Computed values

Within PET-OMat-S (machine-learned potential), intermetallic Ti$_{2}$Rh$_{4}$NiPd in Cmmm is found to have a volume of 14 Å³ per atom. the barium gold zinc silicide BaAuZn$_{2}$Si in I4mm was studied in DFT (PBEsol), where its lowest optical phonon at the zone centre (negative if imaginary) equals 80.62 cm⁻¹.